| formula | space group | system | functional | result |
|---|---|---|---|---|
| ZrTa2N4 | #63 | - | r2SCAN | formation enthalpy -1.45 eV atom⁻¹ |
| Nb5Mo4Co(110) slab | #123 | 6.8 Å slab | r2SCAN | vacuum work function 4.68 eV |
| NbPt3Al2(110) slab | #123 | 8.0 Å slab | PBEsol | vacuum work function 4.75 eV |
| MnCoGe | P-62m | (10-10) surface, 5.3 Å film | HSE06 | net spin moment 1.69 μB/atom |
| 2H-NbSe2 | P63/mmc | As substituting for Se, 1 in 16 | r²SCAN+D3(BJ) | ΔE_sub 1.66 eV |
| La6NO5(010) slab | #12 | 10.9 Å slab | BEEF-vdW | vacuum work function 2.85 eV |
| BaSnS3 | Pnma | (010) surface, 7.9 Å film | PBEsol | electron affinity χ 4.20 eV |
| TaPd3 | P21/m | - | PET-MAD-S 1.6 (machine-learned potential) | Voigt–Reuss–Hill shear modulus 79.36 GPa; polycrystalline Young's modulus (Hill) 209.7 GPa; ν_VRH 0.321; longitudinal acoustic velocity (polycrystalline average) 4.697 km s⁻¹; transverse sound velocity v_t of the polycrystalline aggregate 2.411 km s⁻¹; Debye temperature from elastic wave velocities 324.5 K |